- Zr$_4$C$_3$N (R-3m): r²SCAN nearest neighbours (Zr–C) 2.29 Å, nearest neighbours (Zr–N) 2.36 Å
- Rh$_2$FeTa (P4/mmm): r²SCAN bulk modulus 243 GPa